Simulation summary

With PET-MAD-S 1.6 (machine-learned potential), we obtain for monoclinic Ge₅S₂Te₃ (space group Cm) an E_form of -0.08 eV per atom.
Experiment gives SnS2 (P-3m1) a formation enthalpy of -40 kcal/mol, or -0.578 eV/atom (berndtite). Calculations on 2H-tin disulfide (space group P3̄m1) with revPBE+D3(BJ) (remark: doubtful: it includes the strain energy of another functional's geometry) yield an E_form of -0.64 eV per atom.
Calculations on monoclinic HfIn₂Sc₄MgO₁₂ (space group C2) with PBE yield an E_form of -2.81 eV per atom.
Experimentally, WTe2 (Pmn21) has a formation enthalpy of -38 kJ/mol (single crystal, 298.15 K, fluorine combustion calorimetry). With rVV10, we obtain for 2H-tungsten ditelluride (remark: doubtful: it includes the strain energy of another functional's geometry) an E_form of 0.10 eV per atom.
Calculations on cubic Nb₄CN₃ (space group Pm3̄m) with PBEsol yield an E_form of -1.03 eV per atom.
With PBE+D3(BJ), we obtain for trigonal Al₆As₂PSb₃ (space group P31m) an E_form of -0.23 eV per atom.
With LDA, we obtain for trigonal Al₅InAs₆ (space group P3m1) (remark: doubtful: it includes the strain energy of another functional's geometry) an E_form of -0.41 eV per atom.
Calculations on a sheet of PdTaNbS6 (space group Cm) (1 layer) with r2SCAN+D3(BJ) yield an E_form of -0.95 eV per atom.
Calculations on rhombohedral BiAgPCl (space group R3m) with r2SCAN+D4 (remark: doubtful: it includes the strain energy of another functional's geometry) yield an E_form of -0.29 eV per atom.
Calculations on tetragonal LuSi₂NbO₈ (space group I4̄m2) with PBEsol (remark: doubtful: it includes the strain energy of another functional's geometry) yield an E_form of -2.93 eV per atom.
Calculations on trigonal Al₃NiCoRu (space group P3m1) with MACE-MPA-0 (machine-learned potential) yield an E_form of -0.64 eV per atom.
With PBE, we obtain for tetragonal SnSi₂Ge₃ (space group I4̄m2) (remark: doubtful: it includes the strain energy of another functional's geometry) an E_form of 0.09 eV per atom.
With PBE+D3(BJ), we obtain for a two-dimensional structure of monoclinic BiSbSeTe₂ (space group P2/m) (1 layer) an E_form of -0.16 eV per atom.
Calculations on monoclinic W₃S₄Se₂ (space group Cm) with r2SCAN+D3(BJ) yield an E_form of -0.85 eV per atom.
With PBEsol, we obtain for tetragonal Ga₄InAs₄P (space group I4̄) an E_form of -0.30 eV per atom.
With PBEsol, we obtain for rhombohedral NiCoSi₄ (space group R3̄m) an E_form of -0.56 eV per atom.